tetragonal TaCoNi₂ (space group I4/mmm), (112) surface plane by RPBE → RPBE adsorption energy of NH -0.70 eV